{"formula": "CoGeS", "sg": "P21", "xc": "HSE06 hybrid DFT", "computed band gap [eV]": 0.97}
{"formula": "tetragonal Sr3CrSbO7", "sg": "I4mm", "xc": "HSE06 hybrid DFT", "computed band gap [eV]": 1.90}
{"formula": "β-V2H", "sg": "C2/m", "xc": "r2SCAN meta-GGA", "computed band gap [eV]": 0.00, "measured": "VH0.5 (alloy): band gap = 0 eV (a metal, no gap)"}
{"formula": "trigonal PtSeS", "sg": "P3m1", "xc": "HSE06 hybrid DFT", "computed band gap [eV]": 0.55}